DFT results

- Mo impurity at the (11-24) symmetric tilt boundary with [1-100] tilt axis in hexagonal close-packed Ru, replacing ruthenium 2.6 Å from the grain-boundary plane, one solute atom for every 0.65 nm²: r²SCAN (remark: this method missed its lab check) segregation energy from a substitutional site in bulk Ru (negative if bound) -0.03 eV